First-principles data

Formula & Symmetry & Case & Method & Remark & Result \\
\hline
TaN & P-62m & Ga migration by the interstitial mechanism & r²SCAN & not checked against measurements; may not be converged with the cell's size & transition-state solution energy of Ga, highest saddle, vs. elemental bulk Ga 11.09 eV \\
α-quartz SiO2(0001) with 9.7 geminal silanols per nm² & - & one impact of a neutral 25 eV Ar atom, at normal incidence, lateral offsets 1.53 Å from O at the top and 1.77 Å from H 0.1 Å down from the top, surface at 0 K & r2SCAN molecular dynamics & the total energy wasn't well conserved; one trajectory, not a mean & kinetic energy of all atoms neither sputtered nor reflected at the end of the run (345 fs) 5.81 eV; rise in the system's potential energy when the run ends at 345 fs 7.92 eV; energy dissipated by the damping representing the surrounding solid by the end of the 345 fs run 9.72 eV \\
carborundum (SiC) & P63mc & Na_i at the (0001) double Shockley stacking fault (2SSF) of type (6,2), 4H polytype, Zhdanov notation read towards the Si face, charge state +1 & HSE06 on r2SCAN geometries (VASP) & not checked against measurements; the roomier sites of the hexagonal layers at the fault's edges weren't tried; uncertain by about 0.01 eV from the potential step across the fault & segregation energy E_fault − E_far for the lowest site near the polar fault's middle, with E_far taken on the side where the guest's energy is lower 1.398 eV \\
In-Ga-Zn oxide (amorphous, 3:1:1 metal atomic ratio) & - & O atom (bonded to 2 In and 2 Zn at 1.94 to 2.45 Å), defect-free quenched configuration #6 & r2SCAN with semicore states & such values missed their lab check; a learned potential made the glass; the sign means little, as η is near 1 & C_Q(¹⁷O) -3.66 MHz \\
interstitial H near the interfaces of ZrO2 on an interfacial SiO2 layer on Si(001) & - & depth 1.0 Å into a-ZrO2 from the second SiO2–ZrO2 interface (interface 3), q = +1: 1 O neighbours, q = -1: 2 Zr neighbours & TASK & one site in one model; the H stays a proton, with its electrons on the stack's own atoms; not converged with the cell's size; its depth differs with its charge; the same calculation in HSE06 missed its lab check & disproportionation energy U_eff for 2 D^q → D^(q+1) + D^(q−1), q = 0 -3.25 eV \\
amorphous Al2O3 bearing 7.2 OH groups per square nanometer & - & N atom (bonded to 2 C and Zr) of intact adsorbed ZrCp(NMe2)3, coverage = 0.45/nm2 & PBEsol ΔSCF on r2SCAN+rVV10 geometries & its lab check passed, but had no case like this; one small patch, and a learned potential made the glass; the surface is metastable, as it has a lower form; at best metastable, as a reacted form is lower; a bond of the surface opens & N 1s binding energy (referenced to the vacuum level of the adsorbate-free surface, calibrated to one measured line) 403.65 eV \\
gaseous MoEtCl3 & - & name: trichloro(ethyl)molybdenum & G0W0@ωB97X-D3(BJ)//ωB97X-D3(BJ) & not checked against measurements & BE of occupied level 7 (levels counted from the highest, degeneracies grouped) 12.5 eV; BE of occupied level 8 (levels counted from the highest, degeneracies grouped) 12.9 eV; BE of occupied level 9 (levels counted from the highest, degeneracies grouped) 13.2 eV; BE of occupied level 10 (levels counted from the highest, degeneracies grouped) 13.3 eV; BE of occupied level 11 (levels counted from the highest, degeneracies grouped) 13.6 eV; BE of occupied level 12 (levels counted from the highest, degeneracies grouped) 13.9 eV \\
monoclinic zirconium(IV) oxide & P21/c & O vacancy defect paired with a Sc-for-Zr substitution (Vac_O–Sc_Zr), charge +2, spin 1/2, on the O site with 3 Zr at a mean 2.09 Å, about C1 symmetry, nucleus: Zr with 6 O at 2.03 to 2.26 Å, 3.61 Å from the atom with the most spin & DD-PBE0 on HSE06 geometries & the isotropic part lacks core polarization & ⁹¹Zr anisotropic hyperfine coupling constant b (A∥ = a + 2b) -0.31 MHz \\
In-Ga-Zn oxide (amorphous, 2:1:2 metal atomic ratio) & - & In atom (bonded to 5 O; 2.57 Å from the defect) at an O vacancy holding two H (charge +2; as one H on metal and a hydroxyl; the missing O was bonded to 3 In and 1 Zn; nearest metals Zn at 1.9 Å, In at 2.1 Å, In at 2.2 Å, Ga at 3.7 Å and In at 3.8 Å) & r²SCAN & not checked against measurements; a learned potential made the glass; without the cell's charged background, about 0.2 eV higher per unit of positive charge; with the core hole its sign may differ & In 1s XPS binding energy shift (initial-state approximation) referenced to the mean of all In sites in the defect-free film 0.40 eV; initial-state indium 1s core-electron binding energy minus that of the same atom without the defect 0.39 eV \\
the reaction Ru(CH3C(CH2)CC(CH2)CH3)(dmpd)* → Ru(dmpd)* + CH3C(CH2)CC(CH2)CH3* on Ru(10-11) & - & dmpd: 2,4-dimethylpentadienyl & harmonic transition-state theory on RPBE//rev-vdW-DF2 & - & common logarithm of the rate constant of the back reaction in s⁻¹ per site, at 300 °C and unit coverages 1.5 \\
In-Ga-Zn oxide (amorphous, 10:1:1 metal atomic ratio) & - & O atom (bonded to 3 In and 1 Zn; 2.89 Å from the defect) at interstitial H (charge -1; as H on metal; nearest metals In at 1.8 Å, In at 2.8 Å, Zn at 2.9 Å, Ga at 3.2 Å and In at 3.2 Å) & r²SCAN & such values missed their lab check; a learned potential made the glass; usually not the lowest form at this charge; includes a lasting rearrangement of the glass & C_Q(¹⁷O) 1.23 MHz; EFG asymmetry parameter η 0.72 \\
baddeleyite-type hafnium(IV) oxide & - & S-for-O substitution (S_O), charge -1, at a 3-fold site of O, C1 symmetry, atom: the defect's S, with 3 Hf and 5 O as neighbours & r²SCAN & - & ωE (stiffest axis, all other atoms clamped) 516 cm⁻¹; Einstein wavenumber along the intermediate principal axis (all other atoms fixed) 326 cm⁻¹; single-atom vibrational frequency in the softest direction with all other atoms frozen 219 cm⁻¹ \\